CsCeCo₂Cl₈ [R-3, no. 148]; r2SCAN+U+rVV10 shifted to the HSE06 gap; n_∞: 1.66; ε_∞: 2.75; real refractive index (589 nm): 1.68; zero-frequency electronic birefringence Δn(0): 0.020; 589 nm birefringence: 0.022; Abbe's number: 58
Ti₂Nb₁₀InSn₃ [Pmmm, no. 47], 119Sn Mössbauer spectrum; r2SCAN; average isomer shift relative to CaSnO₃ or SnO₂: 1.41 mm/s
PuP₂O₆F₂ [C2/m, no. 12]; r2SCAN+rVV10 shifted to the HSE06 gap; refractive index at 589 nm nearly normal to the ab plane: 1.60; refractive index along the b axis at 589 nm: 1.73; RI at 589 nm (vibration direction 9° from a): 1.74
Hf₂Pd₂AlSb [I-42d, no. 122]; r2SCAN; B/G ratio: 2.13; longitudinal speed of sound: 4.72 km/s; S-wave velocity V_S: 2.54 km/s; average speed of sound: 2.84 km/s; Debye temperature θ_D: 309 K; κ_L,min: 0.73 W/(m·K)
OsBrCl4 [P-1]; HSE06; computed E_g^dir: 1.71 eV
Rb₃Na₂AgF₉ [C2/m, no. 12]; r2SCAN; enthalpy of formation: -2.36 eV/atom
Ag2PF6 [C2/c]; r2SCAN; ħω_p (intraband, unscreened): 1.91 eV; lowest unscreened intraband plasma energy over electric-field directions: 0.06 eV; position of the lowest plasmon resonance: 2.32 eV; spectral width of the transmission window above the plasmon: 3.51 eV; average interband dielectric loss factor ε″ over the 800–2500 nm band: 0.00
Fe₂(NH₃)₁₀OCl₄·8NH₃ [P-1, no. 2]; r2SCAN+U+rVV10; energy above hull (E_hull): 0.0 meV atom⁻¹; ρ_calc: 1.35 g/cm^3